Simulation summary

Crystal & Case & Functional & Remark & Result \\
\hline
the gas-phase ligand exchange Si(CH3)3(N(CH3)2) + AlH3 → SiH(CH3)3 + AlH2(N(CH3)2) & - & CCSD(T)//ωB97X-D3(BJ) & not checked against measurements & molar reaction enthalpy ΔrH at T = 298 K -43.7 kJ mol⁻¹ \\
gas-phase reaction BiH2(OtBu) → BiH2(OH) + Me2C=CH2 & - & ωB97M-V//PBE0-D3(BJ) & not checked against measurements & ΔH(298 K) of reaction 60.7 kJ mol⁻¹; ΔG (298 K, 1 bar) 9 kJ mol⁻¹; ΔG (500 K, 1 bar) -27 kJ mol⁻¹; ΔG (700 K, 1 bar) -63 kJ mol⁻¹ \\
gas-phase reaction SbF3 + H2O → SbF2(OH) + HF & - & ωB97M(2)//PBE0-D3(BJ) & not checked against measurements & ΔH(298 K) of reaction 26.1 kJ mol⁻¹ \\
gas-phase reaction SeH(iBu) → SeH2 + Me2C=CH2 & - & ωB97M(2)//PBE0-D3(BJ) & not checked against measurements & ΔH(298 K) of reaction 69.9 kJ mol⁻¹ \\
the gas-phase reaction SiMe3(NC4H8) + NH3 → SiMe2(NH2)(NC4H8) + CH4 & NC4H8: pyrrolidino & ωB97M(2)//PBE0-D3(BJ) & - & ΔH(298 K) of reaction -64.9 kJ mol⁻¹ \\
gas-phase reaction HfCpCl3 + SiF(OSiH3)3 → HfCpCl2F + SiCl(OSiH3)3 & second reactant: a molecular model of a fluoride; surface modeled: silica & ωB97M-V//ωB97X-D3(BJ) & not checked against measurements & molar reaction enthalpy ΔrH at T = 298 K 33.4 kJ mol⁻¹; Gibbs free energy of reaction at 100 °C and 1 bar 27.7 kJ mol⁻¹; Gibbs free energy of reaction at 200 °C and 1 bar 26.6 kJ mol⁻¹; Gibbs free energy of reaction at 300 °C and 1 bar 25.4 kJ mol⁻¹; Gibbs free energy of reaction at 400 °C and 1 bar 24.3 kJ mol⁻¹ \\
gas-phase reaction Zn(NEt2)2 + HF → ZnF(NEt2) + HNEt2 & - & ωB97M-V//PBE0-D3(BJ) & not checked against measurements & ΔH(298 K) of reaction -51.2 kJ mol⁻¹; ΔG (298 K, 1 bar) -65 kJ mol⁻¹; ΔG (500 K, 1 bar) -75 kJ mol⁻¹; ΔG (700 K, 1 bar) -86 kJ mol⁻¹ \\
gas-phase reaction SiBr4 + HF → SiFBr3 + HBr & - & PBE0-D3(BJ) & - & ΔH(298 K) of reaction -42.1 kJ mol⁻¹; reaction entropy at a temperature of 298 K and a pressure of 1 bar 16 J/(mol K) \\